Calculated properties

zinc blende SiGe, Sb_Si-F_i complex, an ordered alloy, charge 0, Cs symmetry, local vibrational mode: the highest of 5 found about its light atoms, mostly of atoms other than the defect's F; r2SCAN (remark: the defect has a further local mode, which wasn't calculated); harmonic wavenumber 427 cm-1; harmonic wavenumber (64-site cell, one k-point) 430 cm-1; harmonic wavenumber (³⁰Si in place of ²⁸Si at a Si 1.84 Å from the defect's F) 422 cm-1